DFT results

We ran DFT-r2SCAN on tetragonal Ca3 In2 O6 (No. 139) (remark: without LO-TO splitting) and found that its highest zone-center phonon frequency is 689 cm-1.